At the PBEsol + non-self-consistent spin-orbit coupling on rescaled r2SCAN geometries level, a freestanding 1.12-nm-thick (110)-oriented thin film of Mo (Im-3m) (5 monolayers, 300 K, transport along [1-1-1]) (remark: not checked against measurements) shows a ballistic conductance per width (Fermi level shifted by -0.2 eV) of 18.9 G₀/nm, a ballistic conductance per width (Fermi level shifted by -0.1 eV) of 19.1 G₀/nm, a ballistic conductance per width (Fermi level shifted by +0.1 eV) of 22.5 G₀/nm and a ballistic conductance per width (Fermi level shifted by +0.2 eV) of 25.3 G₀/nm.
At the DFT-LDA level, sphalerite-structure AlN:Sc (12.5 at.% of cations) (relaxed lattice parameters and positions (zero stress), one Al42Sc6N48 SQS, no configurational averaging) (remark: not checked against measurements) shows an energy relative to the wurtzite phase of 64.6 meV per formula unit.
According to harmonic transition-state theory on RPBE//rev-vdW-DF2, the reaction Hf(N(CH3)2)3(NH2)* → Hf(N(CH3)2)2(NH2)* + N(CH3)2* on Hf/N-terminated HfN(100) (remark: the program warned about an electronic state) has a log10 of the backward rate constant in s⁻¹ (300 °C, per site at unit coverages) of 7.6.
At the LAK ΔSCF on r2SCAN geometries level, an In atom (with a share of the trapped electrons; neighbours O at 2.15, 2.22, 2.23 and 2.23 Å; nearest metal Ga at 2.71 Å; 5.23 Å from the defect) at an O vacancy holding one H (charge -1; as H on metal; the missing O was bonded to 2 Ga and 1 Zn; nearest metals Zn at 1.7 Å, Ga at 1.7 Å, Ga at 2.9 Å, Ga at 3.5 Å and In at 3.8 Å) in InGaZnO4 in a low-density amorphous state at 4.75 g/cm³ (remark: not checked against measurements; a learned potential made the glass; metals trap two of the electrons, and in HSE06 such forms are almost never as stable as charge +1; without the cell's charged background, about 0.2 eV higher per unit of positive charge) shows a core-level In 3d binding-energy shift (relative to its element's mean in the defect-free film) of -0.55 eV.
At the HSE06 (relaxed in HSE06) level, O-site F in amorphous In-Zn mixed oxide ([In]:[Zn] = 1:2) (O site originally coordinated by three Zn at 1.92, 1.99 and 2.06 Å and one In at 2.28 Å) (remark: a learned potential made the glass; not checked against measurements; one site in one model; includes a lasting rearrangement of the glass) shows a reaction energy of filling the O vacancy (negative if favourable) (from ½F2, charge 0 when empty and +1 when filled, Fermi level at the conduction band minimum) of -4.57 eV and a reaction energy of filling the O vacancy (negative if favourable) (from ½F2, charge +2 when empty and +1 when filled, Fermi level at the conduction band minimum) of -4.25 eV.
According to HSE06 on r2SCAN geometries, an O atom (bonded to 2 In and 1 Ga; 2.87 Å from the defect) at an O vacancy (charge +2; the missing O was bonded to 2 In and 2 Zn; nearest metals In at 2.2 Å, Zn at 2.3 Å, Zn at 2.4 Å, In at 2.5 Å and In at 3.4 Å) in amorphous oxide with a metal composition of In:Ga:Zn = 4:2:3 (remark: such values missed their lab check; a learned potential made the glass) has a quadrupole coupling C_Q of ¹⁷O of 5.83 MHz.
At the r2SCAN+rVV10 level, bis(ethylcyclopentadienyl)ruthenium adsorbed on a full inhibitor layer of acetic acid (bound by AcOH + OH* → C2H3O2* + H2O; 3.4 per nm²), less one molecule per cell, on native oxide of tungsten, modeled as amorphous WO3 with 4.1 OH per nm² (1.46 nm² surface unit cell) (remark: not checked against measurements; its electronic state is in doubt; one patch of a glass that a learned potential made) shows a molecular adsorption energy (negative if bound) of -1.00 eV.
According to ωB97M-V//r2SCAN+rVV10, the reaction RuCpEt(CO)2 → Ru(C5H5)Et(CO)* + CO (RuCpEt(CO)2 = dicarbonyl(cyclopentadienyl)(ethyl)ruthenium) on (0001) surface of β-Si3N4 with 6.0 OH and 6.0 NH groups per square nanometre (1.50 nm² surface unit cell) (remark: not checked against measurements; the slab has a lower form) has a reaction energy (from the separated reactants to the adsorbed products) of 0.61 eV, a reaction energy (from the separated reactants to the separated products) of 0.72 eV and a desorption energy of the gaseous product of 0.11 eV.
According to rev-vdW-DF2, a single Mo-for-Sc substitution 2.6 Å under the mixed Al–Sc termination of Al3Sc(111) (remark: this method missed its lab check on pure metals; run without spin, though it may be magnetic) has a substitution energy (Mo taken from solid Mo, Sc returned to solid Sc) of 1.04 eV and a segregation energy (from the like site 4.9 Å deep, negative if this site is favored) of -0.44 eV.
At the optB88-vdW//rev-vdW-DF2 level, the elementary step Ru(CH2CHCHCH2)* + O* → Ru(CH2CHCCH2)* + OH* on Ru(10-15) (remark: this method puts whole depositions too far uphill) shows a reaction energy (each species adsorbed separately) of 0.57 eV.
According to PBE0-D3(BJ)/SMD//B3LYP-D4 with no outer waters, the aqueous conversion of [Ru(HO2)(OH)4(H2O)]⁻ (octahedral, triplet, ligand bound by 1 O, protonated at O) to [Ru(HO2)(OH)4]⁻ (trigonal bipyramidal, singlet, ligand bound by 1 O, protonated at O) (balanced by liquid water; ligand, in any protonation state: peroxide) (remark: not checked against measurements) has a standard Gibbs energy change at 25 °C of 8.2 kJ/mol.
At the transition-state theory on optB88-vdW//r2SCAN+rVV10 level, the reaction O-H* + Mo(NtBu)2(NMe2)2 → O-Mo(NtBu)2(NMe2)* + HNMe2 (Mo(NtBu)2(NMe2)2 = bis(tert-butylimido)bis(dimethylamido)molybdenum) at a full inhibitor layer of trimethoxy(propyl)silane (bound by Si(nPr)(OMe)3 + H* → SiC5H13O2* + CH4O; 2.8 per nm²), less one molecule per cell, on amorphous SiO2 surface with an OH density of 4.1 nm⁻² (at a gas pressure of 10 Pa, in a 1.45 nm² simulation cell) (remark: not checked against measurements; one patch of a glass that a learned potential made; the slab has a lower form; with estimated vibrations) shows a Arrhenius activation energy of the reaction from the adsorbed state (250 °C) of 0.79 eV, a log10 of the rate constant of the reaction from the adsorbed state in s⁻¹ (250 °C) of 2.3, a log10 of the reverse rate constant in s⁻¹ (250 °C) of 8.0, a Arrhenius activation energy of desorption of the gaseous product (250 °C) of 1.06 eV, a log10 of the rate constant of desorption of the gaseous product in s⁻¹ (250 °C) of 9.3 and a log10 of the reaction probability per collision (250 °C) of -5.4.
At the r2SCAN+rVV10 level, ZrO2 with the monoclinic P21/c structure and 6.25% cationic substitution by Ge (Zr30Ge2O64 SQS supercell, one configuration, matched to the polar phase's (001) plane at 0% biaxial strain, own lowest-energy orientation) (remark: not checked against measurements) shows an energy relative to the polar Pca21 film of -10.5 meV per formula unit.
According to GGA-PBEsol, diffusion of the Si vacancy along the coincidence interface of tetragonal MoSi2(110) with N-terminated wurtzite AlN(000-1) (matched at 4:9 surface cells, rotated by 0.1°, AlN strained by -2.8% and -3.1%) (remark: the same calculation in r2SCAN missed its lab check; an idealized interface) has a segregation energy from the same defect in bulk MoSi2 (negative if bound) of -1.18 eV.
At the r²SCAN level, a V_O center in m-HfO2 (O sublattice position coordinated by 3 Hf atoms, mean separation 2.08 Å, total spin magnetization 1 μB (charge state +1), 0 μB (charge state 0), metastable state of the 0 defect) (remark: the host also self-traps holes; such energies were too low in their lab check) shows a vertical emission energy if radiative (hole capture at charge 0) of 2.38 eV and a vertical photoionization energy (hole release from charge +1) of 4.30 eV.
According to r2SCAN with HSE06 band edges, a Cd_Ga center in CuAu-I Ga0.5Al0.5As (atomically ordered alloy) (remark: this method missed its lab check) has a highest stable charge of 0.00 e and a lowest stable charge of -1 e.
At the RPBE level, bismuth at the coincidence-lattice interface of copper (111) with the tantalum-terminated (0001) face of WC-type TaN (areal solute density 1/0.66 nm⁻², commensurate 4:3 surface cells, θ = 30°, ε(TaN) = -0.6%, -0.6%) (remark: the same calculation in r2SCAN missed its lab check; an idealized interface, with no sites tried inside the TaN; the conductor would break within itself first) shows a Rice-Wang change in the work of separation per solute atom (negative if embrittling) (solute on the Cu fracture surface) of -1.97 eV.
At the transition-state theory on r2SCAN+rVV10 (no better than guessing on published processes) level, the initial uptake of MoCl5 after the inhibitor aniline (100 Pa; a layer with a one-molecule gap in each cell wherever it stays) on bare Mo(110) versus dried amorphous SiO2, with strained, exposed Si and 1.4 free OH per nm² (p_precursor = 10 Pa) (remark: this method missed its lab check on sticking probabilities; first steps on ideal surfaces, not a film's selectivity; one patch of a glass that a learned potential made; the slab has a lower form; this approach missed its lab check on selectivity; uptake on Mo(110) may be too high; uptake on dried SiO2 is rough) shows a log10 of the uptake rate on Mo(110) over that on dried SiO2 (250 °C) of 0.0, a log10 of the uptake rate on Mo(110) over that on dried SiO2 (400 °C) of 0.0 and a log10 of the uptake rate on Mo(110) over that on dried SiO2 (550 °C) of 0.0.
At the harmonic transition-state theory on rev-vdW-DF2 level, the transformation of surface-bound Mo(NH2)Cl3 into surface-bound Mo(HCl)(NH)Cl2 on the Mo/N-terminated (001) facet of β-phase Mo2N (remark: this method missed its lab check on barriers) shows a log10 of the forward rate constant in s⁻¹ (200 °C) of -13.9, a log10 of the forward rate constant in s⁻¹ (300 °C) of -9.0, a log10 of the forward rate constant in s⁻¹ (400 °C) of -5.5 and a log10 of the backward rate constant in s⁻¹ (300 °C) of 8.8.
At the RPBE//rev-vdW-DF2 level, the reaction TaF5(g) + 5 Al(CH3)3(g) → Ta(s) + 5 Al(CH3)2F(g) + 5 CH3(g) (remark: this method missed its lab check, putting depositions too far uphill) shows an electronic reaction energy of 6.78 eV, a reaction free energy with each gas at 1 bar (200 °C) of 3.60 eV, a reaction free energy with each gas at 1 bar (300 °C) of 3.02 eV and a reaction free energy with each gas at 1 bar (400 °C) of 2.45 eV.
At the rev-vdW-DF2//r2SCAN+rVV10 level, the reaction 1/2 F2(g) → F(surface) on F-covered Cu(110) at a coverage of 1.4 F atoms/nm², starting from the clean surface (surface unit cell of 0.72 nm²) (remark: r2SCAN+rVV10 missed its lab check) shows a mean reaction energy (from zero up to this coverage) of -3.14 eV.
At the RPBE + a Boltzmann size-effect model level, Re2C (P63/mmc) (no grain boundaries, completely diffuse surface scattering, orientation average) (remark: not checked against measurements; its bulk resistivity comes from a calculation that missed its lab check) shows a square-wire resistivity at 295 K (5 nm wide) of 35.9 μΩ cm, a square-wire resistivity at 295 K (10 nm wide) of 22.5 μΩ cm, a square-wire resistivity at 295 K (20 nm wide) of 15.7 μΩ cm and a square-wire resistivity at 295 K (50 nm wide) of 11.8 μΩ cm.
At the r2SCAN molecular dynamics level, one impact of a neutral 5 eV H atom on single MoS2 sheet (incident along the normal, aimed at a point 0.1 Å from the highest Mo atom, on a line that passes 1.77 Å from S at the top and 1.80 Å from S at the top, slab at 0 K, depths below the host's highest atom, negative above it) (remark: one trajectory, not a mean) shows a distance from the projectile to its nearest atom (at 0.3 fs) of 2.99 Å, a distance from the projectile to its nearest atom (at 2.3 fs) of 2.51 Å, a distance from the projectile to its nearest atom (at 4.4 fs) of 2.11 Å, a distance from the projectile to its nearest atom (at 6.4 fs) of 1.84 Å, a distance from the projectile to its nearest atom (at 8.6 fs) of 1.46 Å and a distance from the projectile to its nearest atom (at 10.4 fs) of 1.12 Å.
According to ωB97M-V//ωB97X-D3(BJ), the fragmentation of gas-phase Al(NCO)3⁺ to NCO⁺ and neutral Al(NCO)2 (remark: not checked against measurements) has a dissociation energy at 0 K of 6.19 eV.
According to scalar-relativistic r2SCAN, a free pair of neutral germanium and cadmium atoms (lowest electronic state found, positive when Cd carries the partial positive charge) (remark: the basis may hold a barely bound electron too tightly) has a dipole moment (0.35 Å apart) of -0.03 D.
According to RPBE//rev-vdW-DF2, the reaction SiFCH3* → CH3* + SiF* on Si-terminated C54-TiSi2(111) (remark: not checked against measurements) has a reaction energy (each species adsorbed separately) of 0.62 eV.
At the PBEsol on HSE06 geometries level, interstitial Zr in diamond cubic Si (Fd-3m) (charge 0, spin 1, about C3v symmetry, nucleus: Si with 4 Si at 2.31 to 2.47 Å and 1 Zr at 2.53 Å, 2.53 Å from the atom with the most spin, mean of 3 alike) (remark: the ground state is unsure; not fully relaxed; the isotropic part lacks core polarization) shows an isotropic ²⁹Si hyperfine coupling a of -15.6 MHz and an axial ²⁹Si hyperfine coupling b (A∥ = a + 2b) of -0.29 MHz.
At the HSE06 on r2SCAN geometries level, an O atom (bonded to 1 In and 2 Ga at 1.86 to 2.08 Å) in amorphous oxide with a metal composition of In:Ga:Zn = 3:1:2 (pristine structure from quench run 6) (remark: such values missed their lab check; a learned potential made the glass) shows a quadrupole coupling C_Q of ¹⁷O of 3.63 MHz.
At the r2SCAN+rVV10 level, a free-standing (11-20) film of 6 cation layers cut from α (corundum, R-3c) Al2O3 (indexed on a 4.8 × 4.8 × 13.0 Å cell, with 4 H2O taken up on each face per 36 Å² cell) (remark: the same calculation in HSE06 missed its lab check; some molecules are loosely bound and turn easily; sensitive to the arrangement of H; the k-mesh can miss a band edge) shows an ionisation energy (from the bulk band edge, face with the higher vacuum level) of 6.84 eV and an ionisation energy (from the bulk band edge, face with the lower vacuum level) of 6.32 eV.
According to binary-encounter-Bethe (BEB) theory on Hartree-Fock orbitals with an ωB97M-V threshold, gaseous Mg(NH2)2 (name: diamidomagnesium) (remark: not checked against measurements) has an electron-impact ionization rate coefficient (Maxwellian electrons, kT = 2 eV) of 5.1e-16 m³/s, an electron-impact ionization rate coefficient (Maxwellian electrons, kT = 3 eV) of 3.1e-15 m³/s, an electron-impact ionization rate coefficient (Maxwellian electrons, kT = 5 eV) of 1.6e-14 m³/s and an electron-impact ionization rate coefficient (Maxwellian electrons, kT = 10 eV) of 7e-14 m³/s.
According to r2SCAN on HSE06 geometries, the Fe_Ga–H_i center in GaN (charge 0, spin 2, about Cs symmetry, nucleus: N with 3 Ga at 1.92 to 1.94 Å and 1 Fe at 1.94 Å, 1.94 Å from the atom with the most spin) (remark: in a test radical the isotropic part was over 25% off the all-electron value) has an isotropic ¹⁴N hyperfine coupling a of 3.80 MHz and an axial ¹⁴N hyperfine coupling b (A∥ = a + 2b) of 0.63 MHz.
According to ωB97M-V//r2SCAN+rVV10, the reaction H2(g) + Cl* → H* + HCl(g) (exchange with a surface group; the two bonds swap partners) at a surface Si atom on otherwise hydrogen-covered 4H-SiC(0001) (neighbouring Si atom carrying H, lateral cell area 0.98 nm²) (remark: not checked against measurements) has an adsorption energy before reaction (negative if bound) of -0.04 eV, a reaction energy (from the separated reactants to the separated products) of 1.00 eV, a reaction energy (from the separated reactants to the adsorbed products, before desorption) of 0.88 eV and a desorption energy of the gaseous product of 0.12 eV.